| Formula | Case | Functional | Remark | Enthalpy at 298 K with respect to the infinitely separated reactants [kJ/mol] |
|---|---|---|---|---|
| intermediate of the gas-phase abstraction MoO2Cl2 + GeH3 → MoO2Cl + GeH3Cl | doublet, with both the old and the new bonds | PW6B95-D3(BJ)//ωB97X-D3(BJ) | not checked against measurements | -69.2 |